cesium niobium oxide CsNbO3 (P-421c, No. 114) by DFT-r2SCAN -> ρ 4.14 g/cm3, formation energy ΔE_cp relative to the most competing phases 116 meV per atom, cohesive energy per atom 5.74 eV atom⁻¹
Ca-Ga compound CaGa2 (P6/mmm, No. 191) by DFT-PBEsol -> bulk modulus K 41 GPa
theta-Al2O3 (C2/m) by DFT-HSE06 -> total magnetic moment per atom 0.00 Bohr magnetons per atom
Cs4Hg3Zn3Ge2Se12 (C2, No. 5) by DFT-r2SCAN -> total magnetic moment per atom 0.00 Bohr magnetons per atom
strontium protactinium oxide SrPa2O6 (P-3m1, No. 164) by DFT-r2SCAN -> phononic thermal conductivity κ_ph parallel to the crystallographic a axis at room temperature from the BTE at the r2SCAN level 8.21 W/mK, component of the lattice thermal conductivity tensor along b at room temperature (DFT-r2SCAN, BTE) 8.21 W/mK, lattice thermal conductivity along the c axis at room temperature (BTE, r2SCAN) 5.28 W/mK, phonon mean-free-path at a normalised accumulated thermal conductivity of 0.5 at room temperature (Peierls–Boltzmann equation, r²SCAN) 21.3 nm, lattice contribution to the thermal conductivity at room temperature (directional average, single isotope per element, r2SCAN + BTE) 7.24 W/mK, relative weight of four-phonon processes in the scattering of heat-conducting phonons at room temperature (r2SCAN Boltzmann transport) 4.1 %
ZnTe2 (Pa-3), (210) surface by r2SCAN+rVV10 -> surface energy γ 0.38 J m⁻²
MnGaO3 (Pmma) by DFT-HSE06 -> V/N 11.1 Å³ per atom
thallium vanadium oxide Tl2VO3 (Pnma, No. 62) by DFT-HSE06 -> HSE06 BTE mean free path Λ_50 at 50% thermal conductivity accumulation at room temperature 1.7 nm, four-phonon scattering fraction for heat-carrying phonons at room temperature (BTE, HSE06) 20.6 %
sodium tantalum niobium oxide Na2TaNbO4 (P-3m1, No. 164), temperature: 300 by Boltzmann equation in r2SCAN -> mean κ_lat at room temperature obtained by solving the phonon Boltzmann equation with r2SCAN force constants 32.00 W/mK, lowest directional κ_L at room temperature (r2SCAN) 3.46 W/mK, lattice thermal conductivity anisotropy κ_max/κ_min at room temperature (r2SCAN) 13.4, mean relative phonon linewidth at room temperature (r2SCAN) 0.9 %, off-diagonal share of the lattice thermal conductivity at room temperature from r2SCAN Boltzmann transport 1.00 %
cadmium gallium fluoride CdGaF5 (C2/c, No. 15) by DFT-r2SCAN -> calculated smallest direct gap 4.91 eV
lithium yttrium magnesium arsenide LiY3MgAs4 (R3m, No. 160) by r2SCAN+rVV10 -> V/N 22.7 Å³ per atom
Na2Si3B12 (P42/mmc) by r2SCAN+rVV10 -> total magnetic moment per atom 0.00 Bohr magnetons per atom
Zr8Re (C2/m) by DFT-r2SCAN -> V/N 22.3 Å³ per atom
patronite VS4 by DFT-r2SCAN -> TDDFT reflectance at 58.4 nm 17.5 %, TDDFT reflectance at 30.4 nm 0.16 %, TD-DFT optical penetration depth δ_p at λ = 58.4 nm 12.3 nm, TD-DFT optical penetration depth δ_p at λ = 30.4 nm 159.6 nm
lithium yttrium boride LiYB4 (Cmmm, No. 65), (021) surface plane by DFT-r2SCAN -> vacuum work function 2.49 eV
NbOCl2 (C2, No. 5) by G0W0 with spin-orbit coupling -> calculated band gap 2.30 eV
Cu2SiO4 (P42/mcm, No. 132) by r2SCAN+U -> bulk modulus K 119 GPa
CdAs2Cl2 (R-3m, No. 166) by r2SCAN+D4 -> shear modulus 13 GPa, elastic modulus (E) 33 GPa
Zn2SnSiN4 (I-4), (123) surface by DFT-r2SCAN (remark: may be polar) -> surface energy γ 2.18 J m⁻²
TlBiSe2 (P63/mmc) by DFT-HSE06 -> calculated band gap 0.70 eV
lithium lutetium titanium oxide LiLuTi2O6 (Pmc21, No. 26), wavelength: 589 by HSE06 with independent particles -> HSE06 absorption coefficient at 589 nm 0 per μm, electronic dielectric constant ε_∞ (HSE06, IPA) 4.45, Abbe number from the HSE06 band structure 27.8
TiAuIn (F-43m), (210) surface by DFT-r2SCAN -> vacuum work function 4.14 eV
CaGaAl3ON4 (R3m, No. 160) by DFT-r2SCAN -> E_form -1.69 eV atom⁻¹
YCl3 (R-3c) by DFT-r2SCAN -> conduction-band density of states effective mass 2.38 mₑ, valence-band DOS effective mass 8.60 mₑ, minimum interband spacing to the next-higher band over near-edge electron states 0.02 eV, m*_e along the lightest axis 1.12 mₑ, m*_e along the heaviest axis 1.20 mₑ, energy separation between the CBM and the opposite-spin conduction band edge 0.00 eV
high-pressure δ-V2O5, gap: HSE06, wavelength: 248, period: 100, width: 30, height: 150 by an index that was given by hand (remark: with an index that was given by hand) -> ER of the wire-grid polarizer (WGP) at 248 nm 65.6 dB, wire-grid polarizer transmittance at 248 nm 41 %, film n at 248 nm 2.77, thin-film extinction coefficient (k) at λ = 248 nm 1.61
scandium vanadium molybdenum carbide Sc2VMoC4 (R-3m, No. 166), (01-18) surface plane by DFT-r2SCAN -> vacuum work function 3.50 eV
ZnSbAsO4 (Pbam, No. 55) by r2SCAN+rVV10 -> shear modulus 29 GPa, elastic modulus (E) 75 GPa
zinc tin oxide ZnSn2O5 (Pmn21, No. 31), temperature: 300 by Boltzmann equation in r2SCAN -> isotropic average of the lattice thermal conductivity at room temperature at the r2SCAN level 17.6 W/mK, minimum over directions of the lattice thermal conductivity κ_l at room temperature from r2SCAN Boltzmann transport 9.73 W/mK, κ_ph anisotropy ratio (max/min, 300 K, r2SCAN-BTE) 2.92, mean phonon Γ/ω at room temperature (r2SCAN BTE) 1.02 %, off-diagonal share of the lattice thermal conductivity at room temperature from r2SCAN Boltzmann transport 1.77 %
W-Cu-Ga-Al compound W2CuGaAl4 (P-4m2, No. 115) by DFT-r2SCAN -> total magnetic moment per atom 0.00 Bohr magnetons per atom
Sc4As3Se (Pm-3m) by DFT-r2SCAN -> E_form -1.69 eV atom⁻¹
Ba-Ag compound BaAg8 (Cmcm, No. 63) by DFT-PBEsol -> V/N 21.6 Å³ per atom
Hf2CS MAX phase (P63/mmc) by DFT-r2SCAN -> V/N 14.8 Å³ per atom